Computed values

We ran r2SCAN on r2SCAN+rVV10 geometries on a Hf atom (in a molecule with no bond to the surface; bonded to 12 C) of intact adsorbed HfCp2Me2 on a-Al2O3 (7.2 OH/nm²) (adsorbed at an areal density of 0.90/nm²) (remark: one small patch, and a learned potential made the glass; the surface is metastable, as it has a lower form) and found that its Bader charge of Hf (ground state) is 2.12 e, its Bader charge of Hf (with the core hole, counting its charge) is 2.00 e and its adsorbate's gain of Bader electrons with the core hole (which overstates the charge transfer) is 0.06.
When an originally bare rutile-type GeO2(110) slab with 5.6 O nm⁻² removed and 2 Br added in place of each (1.07 nm² surface cell) is calculated with rev-vdW-DF2//r2SCAN+rVV10 (remark: a rebuilt layer, which a real surface needn't reach; sensitive to the slab's thickness), the shift of the vacuum level from the unmodified surface (against the potential deep in the slab) is -0.92 eV.
When the recoil ejection of AlF from the surface of initially clean Al(111) with 14.5 F atoms added per nm² (AlF kicked collectively along the outward normal, 1 Al–Al + 4 Al–F bonds to the surface, Al depth 1.46 Å below the top atom, cell area 0.83 nm², 0 K) is calculated with PBEsol on r2SCAN geometries (remark: the same calculation in r2SCAN missed its lab check on differences between elements' cohesive energies), the frozen-atom removal energy (to take neutral AlF far away with every atom frozen) is 7.57 eV.
When polar orthorhombic (Pca21) HfO2 with Al on 6.25% of the cation sites and Nb on 6.25% of the cation sites ((001) film at -2% biaxial strain, one quasi-random Hf28Al2Nb2O64 cell, uniform polarization reversal with the polar and spacer layers swapping roles) is calculated with r2SCAN+rVV10, the volume per cation site (at the transition state) is 31.82 Å³ and the calculated band gap (at the transition state) is 3.56 eV.
We ran LAK on r2SCAN geometries on an O atom (bonded to 1 In and 3 Zn; to 2 In and 2 Zn without the defect; 3.31 Å from the defect) at an O vacancy (charge 0; the missing O was bonded to 1 In and 3 Zn; nearest metals Zn at 1.7 Å, Zn at 1.9 Å, Zn at 2.0 Å, In at 2.6 Å and Zn at 3.1 Å) in non-crystalline In-Zn oxide of metal composition In:Zn = 1:5 (remark: such values missed their lab check; a learned potential made the glass; it may ionize in a larger cell) and found that its quadrupole coupling C_Q of ¹⁷O is 1.62 MHz.
When the polar Pca2₁ phase of Hf0.5Zr0.5O2 with 6.25 cat.% Ga and 6.25 cat.% P (cell and ions relaxed to zero stress, single Hf14Zr14Ga2P2O64 SQS cell, single-domain state, 1 along the long axis, 3 along P measured from the fluorite phase) is calculated with DFT-LDA (remark: not checked against measurements), the piezoelectric constant d31 is -1.2 pm/V, the piezoelectric constant d32 is -2.6 pm/V, the piezoelectric constant d15 is 0.0 pm/V and the piezoelectric constant d24 is 10.7 pm/V.
When wurtzite-type ZnO with cadmium substituted on 8.33% of the cation sites ((0001) film, 0% epitaxial strain, one Zn44Cd4O48 SQS supercell, single-domain state) is calculated with r2SCAN+rVV10 (remark: this method missed its lab check), the piezoelectric constant d33,f of a clamped film (along its normal) is 6.55 pm/V.
We ran transition-state theory on RPBE//r2SCAN+rVV10 on the reaction Si2H6(g) → SiH3* + SiH3* (dissociative adsorption; SiH3 goes to the Ge atom and SiH3 to the Ga atom) at the two atoms of one dimer (bare Ge and bare Ga) on Ge(001)-(2×1):H surface, apart from the reacting sites (2.56 nm² surface cell) (remark: r2SCAN+rVV10 missed its lab check on barriers) and found that its log10 of the rate of crossing the barrier in s⁻¹ (from the gas at 1 Torr, per free site, 300 °C) is -6.0, its log10 of the rate of crossing the barrier in s⁻¹ (from the gas at 1 Torr, per free site, 400 °C) is -4.7 and its log10 of the rate of crossing the barrier in s⁻¹ (from the gas at 1 Torr, per free site, 500 °C) is -3.8.